First-principles data

| formula | symmetry | system | method | remark | result |
|---|---|---|---|---|---|
| ScxMo1−xN (x = 0.938) | Fm-3m, cubic | random-alloy phase | r²SCAN | - | V/N 11.2 Å³/atom |
| (10-2) Ca4Ta2O9 surface | P21/c, monoclinic | 2 O termination above O, from the bulk band edges | r²SCAN | - | IP 6.64 eV |
| Sb1.5Y0.5S3 | Pnma | random alloy | HSE06 | - | energy gap to the conduction band edge at the zone-boundary point k = (0, 0, 0.5) 2.21 eV |
| sulvanite Cu3VS4 | P-43m | interstitial S | r2SCAN with HSE06 band edges | - | N_unpaired (q = +1) 1; N_unpaired (q = 0) 0.00; N_unpaired (q = -1) 1 |
| (110) Cu3Au-type Mg3In surface | - | half a plane of MgIn termination above 2 Mg | r²SCAN | - | isotropic part of the surface stress tensor (positive for tension) 0.7 N/m |
| (101) Hf2Pd2InBi surface | I-42d, tetragonal | half a plane of Pd termination above HfBi, Pd and HfIn | r²SCAN | - | outward relaxation of surface Pd atoms relative to the slab center -0.22 Å |
| Mn3FeO8 | R-3m, rhombohedral | - | r2SCAN+U+rVV10 | - | total magnetic moment per atom 0.92 Bohr magnetons per atom |
| orthorhombic Ca2Si | Pnma, orthorhombic | Y on the Ca site (YCa), 4c site at fractional coordinates (0.15, 0.25, 0.58), growth optimized for forming this defect | r2SCAN with HSE06 band edges | further charges may be stable | formation energy ΔEf with the Fermi level at the center of the bandgap -0.04 eV |
| rutile GeO2 | P42/mnm, tetragonal | N on the O site (NO) | r²SCAN | N_O(+5) can rearrange into a lower defect; N_O(+5) may not be converged; the host may rearrange around N_O(+4); the host may rearrange around N_O(+5) | transition level ε(5+/4+) measured from the VBM -0.86 eV |
| 4H-Ag | P63/mmc, hexagonal | dilute P impurity | r²SCAN | it replaces Ag | E_sol relative to the pure solute element 0.68 eV; enthalpy of solution at saturation 0.75 eV; volume change ΔV -1.6 Å³ per solute atom |
| mackinawite (FeS) | P4/nmm | - | r2SCAN+rVV10 | - | shortest Fe–S distance 2.29 Å |
| Ca(OH)Cl | P63mc, hexagonal | F on the O site (FO) | HSE06 | - | transition level ε(+/−) measured from the VBM 4.15 eV; transition level ε(+/−) measured down from the CBM 2.74 eV |
| (10-2) CuMg(SeO4)2 surface | P21/c, monoclinic | O termination above half a plane of Cu and O | r²SCAN | - | calculated E_gap at the surface 1.36 eV |
| La2Ti2SiO9 | C2/m | Mg on La's site, site 4i at 0.11 0 0.69, in the growth that favours it most | r2SCAN with HSE06 band edges | further charges may be stable | formation energy ΔEf with the Fermi level at the center of the bandgap 1.85 eV |
| Al17O21N3 | P1, triclinic | N-on-Al antisite (NAl), site at 0.74 0.37 0.51, multiplicity 1, Wyckoff letter a | r2SCAN with HSE06 band edges | further charges may be stable | N_unpaired (q = +1) 1; N_unpaired (q = 0) 0.00; N_unpaired (q = -1) 1; N_unpaired (q = -2) 2; N_unpaired (q = -3) 1; N_unpaired (q = -4) 0.00 |
| MgSiAsP | Cc | C on As's site | r2SCAN with HSE06 band edges | further charges may be stable | transition level ε(0/−) measured from the VBM 0.15 eV; transition level ε(0/−) measured down from the CBM 1.72 eV |